First-principles data

Task: estimate the r2SCAN result for SnRuMnTi (I-4m2, #119).
Answer: average QTAIM charge of Ti 1.27 e, average QTAIM charge of Mn 0.26 e, average QTAIM charge of Ru -1.35 e and average QTAIM charge of Sn -0.19 e

Q: What does r2SCAN give for Ga2Hf3Sb (Pbcm, #57)?
A: The computed band gap with SOC is 0.00 eV.

Task: estimate the r2SCAN result for AgBS4O14 (P21/c, #14).
Answer: computed smallest direct gap 4.40 eV

Task: estimate the r2SCAN result for Al9Ni2 (P21/c, #14).
Answer: shear modulus 60.6 GPa, tensile modulus 154 GPa, Poisson's ratio (μ) 0.27, density ρ 3.66 g/cm³, bulk modulus under hydrostatic loading 112 GPa and universal elastic anisotropy (A_U) 0.32

Task: estimate the r2SCAN result for Pd2ErSi (Pnma, #62).
Answer: Pd–Si nearest-neighbor distance 2.46 Å and Er–Si nearest-neighbor distance 2.94 Å

Task: estimate the r2SCAN result for Nb3V3Rh2 (R32).
Answer: DOS(E_F) 0.57 per eV per atom

Task: estimate the r2SCAN+rVV10 result for Cs2TaNiS4 (Fddd).
Answer: average QTAIM charge of Cs 0.83 e, average QTAIM charge of Ni 0.49 e, average QTAIM charge of Ta 1.96 e and average QTAIM charge of S -1.03 e

Q: What does r2SCAN give for Rh2IrPt (P4/mmm)?
A: The V/N is 14.2 Å3/atom.

Task: estimate the r2SCAN result for PtRh2Zr (P4/mmm, #123).
Answer: L* 77, a* -4, color parameter b* -7 and CIELAB chroma C* 8

Q: What does r2SCAN give for GaZn4Sr2Si3 (P-4m2, #115)?
A: The real part of the relative permittivity at 633 nm is 11 and the ε″(633 nm) is 17.

Task: estimate the r2SCAN result for CaPdAgGe2 (I-4m2).
Answer: size of the Ge NMR quadrupolar coupling C_Q 17.1 MHz and highest ν_NQR(Ge) 2.86 MHz

Q: What does r2SCAN+rVV10 give for Ag2NaSbCl6 (R3, #146)?
A: The silver 4d occupation number per atom is 9.9, the barycentre of the filled part of the Ag 4d band referenced to the valence band edge E_v is -1.66 eV, the antimony 5s occupation number per atom is 2.0, the barycentre of the filled part of the Sb 5s band referenced to the valence band edge E_v is -7.33 eV, the antimony 5p occupation number per atom is 1.9 and the chlorine 3p occupation number per atom is 5.5.

Task: estimate the r2SCAN result for MoHfSi (Pnma, #62).
Answer: Hf 5d partial density of states at the Fermi level per eV per Hf atom 0.41, Mo 4d partial density of states at the Fermi level per eV per Mo atom 0.60 and Si 3p partial density of states at the Fermi level per eV per Si atom 0.080

Task: estimate the HSE06 result for VSr2S4 (Pnma, #62).
Answer: computed E_gap 1.26 eV

Q: What does r2SCAN give for SnPdV6 (Pm-3, #200)?
A: The formation energy per atom is -0.10 eV per atom.

Task: estimate the r2SCAN result for InZnCe (P63/mmc, #194).
Answer: bulk resistivity times mean free path along the axis where the product is largest 52.9 ×10⁻¹⁶ Ω m²

Task: estimate the HSE06 result for C10H10N4O (P-1, #2).
Answer: computed smallest direct gap 3.84 eV and computed band gap with SOC 3.84 eV

Q: What does r2SCAN shifted to the HSE06 gap give for Ag3GeF9 (C2/c)?
A: The refractive index at 589 nm at 30° to the c axis is 0.62, the index of refraction along b at a wavelength of 589 nm is 1.39 and the refractive index n at 39° from [100] (λ = 589 nm) is 1.95.

Q: What does r2SCAN give for GaCu3Sr4 (Pmm2, #25)?
A: The L* is 81, the a* is -5, the color parameter b* is 13 and the CIELAB chroma C* is 14.

Q: What does r2SCAN give for AgPd2As (Cmcm, #63)?
A: The EFG V_zz (Ag) is 3.25 ×10²¹ V/m², the η of the EFG at Ag is 0.11, the EFG V_zz (As) is -6.80 ×10²¹ V/m², the η of the EFG at As is 0.22, the size of the As NMR quadrupolar coupling C_Q is 51.1 MHz and the highest ν_NQR(As) is 25.8 MHz.

Q: What does r2SCAN+rVV10 shifted to the HSE06 gap give for CsCmS2 (R-3m, #166)?
A: The refractive index for 589 nm light polarised normal to the c axis is 2.40 and the refractive index for 589 nm light polarised parallel to the c-axis is 2.27.

Q: What does r2SCAN + spin-orbit coupling give for Rb3(B12H12)At (R-3m)?
A: The spin-orbit-induced spin splitting in the valence band is 0.00 meV, the k-linear spin-splitting coefficient of the valence band is 0.00 eV Å, the spin splitting of the conduction band is 0.00 meV and the k-linear conduction-band spin-splitting coefficient is 0.00 eV Å.

Q: What does r2SCAN+rVV10 give for GaBaSb (P3m1, #156)?
A: The EFG V_zz (Ba) is 3.24 ×10²¹ V/m², the η of the EFG at Ba is 0.00, the size of the Ba NMR quadrupolar coupling C_Q is 18.5 MHz, the highest ν_NQR(Ba) is 9.23 MHz, the EFG V_zz (Ga) is -3.19 ×10²¹ V/m² and the η of the EFG at Ga is 0.00.

Task: estimate the r2SCAN result for SrPdP2 (Cmcm).
Answer: λ_dip (reflectance) 400 nm and R at the reflectance dip 29 %

Q: What does HSE06 give for ZrCrAgS4 (Imma, #74)?
A: The computed smallest direct gap is 1.41 eV.

Task: estimate the r2SCAN result for Pt2YSi (Cmcm, #63).
Answer: mean ε2 over 800–2500 nm (interband only, no Drude term) 16

Task: estimate the HSE06 result for ordered Cs0.5Li0.5BBr4 (R-3, #148).
Answer: computed smallest direct gap 6.03 eV, computed band gap with SOC 5.86 eV and computed smallest direct gap including spin–orbit coupling (SOC) 5.97 eV

Task: estimate the r2SCAN result for Ga2Ir2YLa (P-3m1, #164).
Answer: λ_dip (reflectance) 690 nm and R at the reflectance dip 51 %

Q: What does r2SCAN give for HfTaCu (P4/nmm)?
A: The formation energy per atom is -0.07 eV per atom.

Q: What does r2SCAN give for Pt5Ni7 (P1, #1)?
A: The net spin moment is 0.64 Bohr magnetons per atom.

Q: What does r2SCAN+rVV10 give for HfY5Sb6 (C2/m, #12)?
A: The ε″ (interband, 3 eV) is 12 and the ε″ (interband, 5 eV) is 11.

Q: What does r2SCAN+U give for Ba2MnAs2O8 (P21/c, #14)?
A: The V/N is 16.2 Å3/atom.